According to HSE, Na on the Pt site in L12 CoPt$_{3}$ (1 out of 24) has an electronic DOS in a window of about ±0.4 eV centered on the Fermi energy of 0.505 states/eV per atom, a spin polarisation near the Fermi level of -8.27 %, a total magnetic moment per cell of 23.37 μB and a maximum spin magnetic moment on a single atom of 2.471 μB. According to HSE, Cd substituting for Ni in FePt2Ni (P4/mmm) (1 in 8) has an electronic DOS in a window of about ±0.4 eV centered on the Fermi energy of 0.286 states/eV per atom, a spin polarisation near the Fermi level of -40.58 % and a maximum spin magnetic moment on a single atom of 3.745 μB. According to HSE, a neutral missing Nb atom in NbW$_{7}$ (No. 166) (32 atoms per supercell) has an electronic DOS in a window of about ±0.4 eV centered on the Fermi energy of 0.381 states/eV per atom. At the HSE03 level, Ti$_{2}$TaNbC$_{4}$ (No. 47) shows an electronic DOS in a window of about ±0.4 eV centered on the Fermi energy of 0.223 states/eV per atom. According to r²SCAN, Sr6NbO8 (Fm-3m) has an electronic DOS in a window of about ±0.4 eV centered on the Fermi energy of 0.439 states/eV per atom. According to HSE, a neutral S vacancy (next to 2 Ta and 1 Zr) in a sheet of Zr2TaS6 (27-atom cell) (remark: doubtful) has an electronic DOS in a window of about ±0.4 eV centered on the Fermi energy of 0.259 states/eV per atom. According to GGA-PBEsol, TaRhCu$_{2}$Ni$_{2}$ (No. 44) has an electronic DOS in a window of about ±0.4 eV centered on the Fermi energy of 0.741 states/eV per atom, an isotropic shear modulus μ (Hill approximation) of 108.2 GPa, a VRH Young's modulus of 282.1 GPa, a frequency of the highest optical mode at Γ in the computed cell of 424.6 cm⁻¹, a formation energy referenced to the F$\bar{4}$3m phases of TaRhNi$_{4}$ and TaRhCu$_{4}$ of 11.38 meV/atom and a ν$_{H}$ of 0.304. At the r²SCAN+D3(BJ)-ATM level, Cl on the C site in alpha-Ta$_{2}$C (No. 164) (25% Cl substitution) shows an electronic DOS in a window of about ±0.4 eV centered on the Fermi energy of 0.449 states/eV per atom. At the GGA-PBEsol level, neutral antisite Mo on the Hf sublattice (9-fold site) in Hf$_{2}$TaMoSi$_{2}$ (No. 26) (24 atoms per supercell) shows an electronic DOS in a window of about ±0.4 eV centered on the Fermi energy of 0.383 states/eV per atom. According to DFT-LDA, IrRhNi2 (P4mm) has an electronic DOS in a window of about ±0.4 eV centered on the Fermi energy of 1.596 states/eV per atom and a maximum spin magnetic moment on a single atom of 0.001 μB. At the GGA-PBEsol level, W2Si (Fddd) shows an electronic DOS in a window of about ±0.4 eV centered on the Fermi energy of 0.497 states/eV per atom. According to HSE, In on the Sn site in Ba$_{2}$ScSnO$_{6}$ (No. 225) (1 out of 4) has an electronic DOS in a window of about ±0.4 eV centered on the Fermi energy of 0.600 states/eV per atom. At the SOGGA level, Zr on the Sc site in CaMgScIn (No. 216) (1 out of 8) shows an electronic DOS in a window of about ±0.4 eV centered on the Fermi energy of 0.716 states/eV per atom. At the r²SCAN+SOC level, a substitutional Bi dopant in body-centered tetragonal In (1 out of 32) shows an electronic DOS in a window of about ±0.4 eV centered on the Fermi energy of 0.397 states/eV per atom. At the SOGGA level, delta-Sb$_{2}$Te shows an electronic DOS in a window of about ±0.4 eV centered on the Fermi energy of 0.167 states/eV per atom. According to optPBE-vdW, Pt$_{2}$Zn$_{3}$Sn$_{2}$ (No. 194) has an electronic DOS in a window of about ±0.4 eV centered on the Fermi energy of 0.277 states/eV per atom. At the r²SCAN level, Zn on the Pt site (site 3 of 4) in Nb$_{2}$Pt$_{9}$Al (No. 123) (1 out of 18) shows an electronic DOS in a window of about ±0.4 eV centered on the Fermi energy of 0.724 states/eV per atom. According to HSE, a neutral missing Y atom in YPdAuAg (No. 119) (32 atoms per supercell) has an electronic DOS in a window of about ±0.4 eV centered on the Fermi energy of 0.355 states/eV per atom. At the HSE level, a neutral Zr antisite on the Bi site (Zr_Bi) in Bi2AlZr3Hf3 (P-62m) (27-atom simulation cell) shows an electronic DOS in a window of about ±0.4 eV centered on the Fermi energy of 0.433 states/eV per atom. According to GGA-PBEsol, a neutral Re-on-Al antisite (site 5 of 6) in Re4Al11 (P-1) (30-atom cell) has an electronic DOS in a window of about ±0.4 eV centered on the Fermi energy of 0.297 states/eV per atom. According to HSE, Ca$_{2}$ZrSnP$_{3}$N (No. 6) has an electronic DOS in a window of about ±0.4 eV centered on the Fermi energy of 0.064 states/eV per atom. At the GGA-PBEsol level, a neutral missing Pt atom (site 3 of 4) in Hf$_{2}$TiPt$_{9}$ (No. 123) (24 atoms per supercell) shows an electronic DOS in a window of about ±0.4 eV centered on the Fermi energy of 0.439 states/eV per atom. At the GFN1-xTB (tight binding) level, P on the Se site in Ti$_{3}$Se$_{2}$ (No. 139) (1 out of 10) shows an electronic DOS in a window of about ±0.4 eV centered on the Fermi energy of 2.790 states/eV per atom. At the vdW-DF-cx level, La$_{2}$Ni$_{2}$Sn (No. 10) shows an electronic DOS in a window of about ±0.4 eV centered on the Fermi energy of 0.802 states/eV per atom.